{"formula": "C₅H₆O₃", "sg": "P2₁/c, no. 14", "xc": "r²SCAN+rVV10", "enthalpy of formation [eV/atom]": -0.4}
{"formula": "Y2CuZn3Al4", "sg": "P-4m2", "xc": "DFT-r2SCAN", "enthalpy of formation [eV/atom]": -0.4}
{"formula": "ScFeCo2C", "sg": "P4/mmm", "xc": "DFT-r2SCAN", "enthalpy of formation [eV/atom]": -0.1}
{"formula": "C₁₃H₁₄ClNO₂S₂", "sg": "P2₁, no. 4", "xc": "r²SCAN+rVV10", "enthalpy of formation [eV/atom]": -0.2}
{"formula": "Rh₅Pt", "sg": "Cmmm, no. 65", "xc": "DFT-r2SCAN", "enthalpy of formation [eV/atom]": 0.0}
{"formula": "mascagnite (ammonium sulfate)", "xc": "r²SCAN+rVV10", "enthalpy of formation [eV/atom]": -0.9, "experiment": "formation enthalpy = -1191.8 kJ/mol, or -0.82351 eV/atom (298 K)"}
{"formula": "Cs₂NaBiBr₆", "sg": "P2₁/c, no. 14", "xc": "r²SCAN+rVV10", "enthalpy of formation [eV/atom]": -1.6}
{"formula": "KMgRuCl₆", "sg": "P312, no. 149", "xc": "r²SCAN+rVV10", "enthalpy of formation [eV/atom]": -1.6}
{"formula": "KBaYBr₆", "sg": "P3̄1c, no. 163", "xc": "r²SCAN+rVV10", "enthalpy of formation [eV/atom]": -2.2}
{"formula": "Ti₅NiZn₄", "sg": "P4/mmm, no. 123", "xc": "DFT-r2SCAN", "enthalpy of formation [eV/atom]": -0.3}
{"formula": "C₂₆H₃₂B₂N₂P₂", "sg": "P1̄, no. 2", "xc": "r²SCAN+rVV10", "enthalpy of formation [eV/atom]": 0.0}
{"formula": "Ag₅CuBr₈", "sg": "I4̄, no. 82", "xc": "r²SCAN+U+rVV10", "enthalpy of formation [eV/atom]": -0.4}
{"formula": "Zr₅In₃", "sg": "Cmmm, no. 65", "xc": "DFT-r2SCAN", "enthalpy of formation [eV/atom]": -0.3}
{"formula": "Sr2Rh3CuBi4", "sg": "P-4m2", "xc": "r²SCAN+rVV10", "enthalpy of formation [eV/atom]": -0.4}
{"formula": "ZrPdAg", "sg": "I4mm", "xc": "DFT-r2SCAN", "enthalpy of formation [eV/atom]": -0.5}
{"formula": "Tl₃U₂PuSe₆", "sg": "C2/m, no. 12", "xc": "r²SCAN+rVV10", "enthalpy of formation [eV/atom]": -1.3}
{"formula": "Cs₂Tm₂HfTe₆", "sg": "C2/m, no. 12", "xc": "r²SCAN+rVV10", "enthalpy of formation [eV/atom]": -1.4}
{"formula": "RuSbTe", "sg": "Pmn2₁, no. 31", "xc": "DFT-r2SCAN", "enthalpy of formation [eV/atom]": -0.3}
{"formula": "Ag₂Sc₂TiS₆", "sg": "P3̄1m, no. 162", "xc": "DFT-r2SCAN", "enthalpy of formation [eV/atom]": -1.4}
{"formula": "K2NbCl6", "sg": "P4/mnc", "xc": "r²SCAN+rVV10", "enthalpy of formation [eV/atom]": -2.0, "experiment": "K2NbCl6 (Fm-3m): formation enthalpy = -1594 kJ/mol, or -1.836 eV/atom"}
{"formula": "Na₃Bi₂VSe₆", "sg": "C2/m, no. 12", "xc": "r²SCAN+rVV10", "enthalpy of formation [eV/atom]": -0.9}
{"formula": "C₈H₄IMnO₃", "sg": "P2₁2₁2₁, no. 19", "xc": "r²SCAN+rVV10", "enthalpy of formation [eV/atom]": -0.3}
{"formula": "U₄PSe₃", "sg": "P2/m, no. 10", "xc": "DFT-r2SCAN", "enthalpy of formation [eV/atom]": -1.5}
{"formula": "HoCoGa₅", "sg": "P4/mmm, no. 123", "xc": "DFT-r2SCAN", "enthalpy of formation [eV/atom]": -0.5}